{"formula": "low-density amorphous InGaZnO4 (5.53 g/cm³)", "case": "O atom (bonded to 1 In, 1 Ga and 1 Zn; 2.44 Å from the defect) at an O vacancy holding one H (charge -1; as H on metal; the missing O was bonded to 1 Ga and 2 Zn; nearest metals Ga at 1.6 Å, Zn at 2.4 Å, Zn at 2.8 Å, Zn at 3.3 Å and Ga at 3.3 Å)", "xc": "LAK on r²SCAN geometries", "remark": "such values missed their lab check; a learned potential made the glass; metals trap two of the electrons, and in HSE06 such forms are almost never as stable as charge +1", "NQCC C_Q for ¹⁷O [MHz]": 4.01}